| Compound | Symmetry | Case | Method | Remark | Result |
|---|---|---|---|---|---|
| scheelite-type HfGeO4 | - | (001)-oriented surface, 7.9 Å film | HSE06@PBE | - | computed Eg^dir 5.405 eV |
| FeCoPt2 | Pmmm | (110) surface, 8.8 Å film | EAM (force field) | - | specific surface energy 2.46 J m-2 |
| Ti2NbN3 | No. 139 | W_Nb center, 1 in 5 | SevenNet-l3i5 (machine-learned potential) | - | ΔE_sub 2.09 eV |
| Ba2ZrTiO6 | No. 225 | neutral V_O center (site 2 of 3), 30-atom cell | r2SCAN meta-GGA | doubtful: the moment doesn't fit the electron count, so bands are partly filled on this k-mesh | total magnetic moment per cell 0.972 μ_B; maximum atom-resolved spin moment 0.101 μ_B |